First-principles data

With r2SCAN+rVV10, we obtain for HfO2, o-phase, Pbca, antipolar (clamped to the polar phase's (111) plane at 0% biaxial strain, in its own lowest orientation) an effective coordination number around Hf of 6.9, an average bond length of Hf of 2.136 angstrom, an effective coordination number around O of 3.5 and an average bond length of O of 2.134 angstrom.
With r2SCAN+rVV10, we obtain for antipolar orthorhombic (Pbca) Hf0.5Zr0.5O2 (clamped to the polar phase's (001) plane at +2% biaxial strain, in its own lowest orientation, one quasi-random Hf16Zr16O64 cell) an effective coordination number around Hf of 6.8, an average bond length of Hf of 2.150 angstrom, an effective coordination number around Zr of 6.8, an average bond length of Zr of 2.162 angstrom, an effective coordination number around O of 3.4 and an average bond length of O of 2.153 angstrom.